{"compound": "tetragonal C5H12N8O8", "space_group": "I-4", "method": "r2SCAN+rVV10", "energy above the hull (EAH) [meV per atom]": 570, "cohesive energy of the solid [eV atom⁻¹]": 4.06, "ρ [g cm⁻³]": 1.89}
{"compound": "cubic Ni2PdS4", "space_group": "Fd-3m", "method": "r2SCAN meta-GGA", "Ni–S nearest-neighbor distance [Å]": 2.28, "Pd–S nearest-neighbor distance [Å]": 2.32}
{"compound": "monoclinic Y4ScSe7", "space_group": "Cm", "method": "r2SCAN+rVV10", "Sc–Se nearest-neighbor distance [Å]": 2.67, "Y–Se nearest-neighbor distance [Å]": 2.79}
{"compound": "AgCrHfS4", "space_group": "P2", "method": "r2SCAN meta-GGA", "occupied S 3p band center relative to the valence band maximum [eV]": -2.98}
{"compound": "trigonal Cu2MgO4", "space_group": "P3m1", "method": "r2SCAN meta-GGA", "DOS(EF) [per eV per atom]": 0.17}
{"compound": "orthorhombic C8N2F4", "space_group": "P2_12_12_1", "method": "r2SCAN with spin–orbit coupling", "valence-band spin-splitting energy [meV]": 0.00, "SOC-induced conduction-band spin splitting [meV]": 0.00}
{"compound": "Pr5Zr3Ni16As12", "space_group": "P-62m", "method": "r2SCAN meta-GGA", "average Bader charge of Pr [e]": 1.56, "average Bader charge of Zr [e]": 1.64, "average Bader charge of Ni [e]": -0.16, "average Bader charge of As [e]": -0.85}
{"compound": "trigonal Hf4CAs2N", "space_group": "P-3m1", "method": "r2SCAN meta-GGA", "remark": "metallic, and in good metals electrons carry most of the heat", "B/G": 1.52, "vl [km/s]": 5.41, "vt [km/s]": 3.20, "Debye-averaged speed of sound [km/s]": 3.54, "T_Debye [K]": 423, "minimum lattice contribution to the thermal conductivity [W/(m·K)]": 1.1}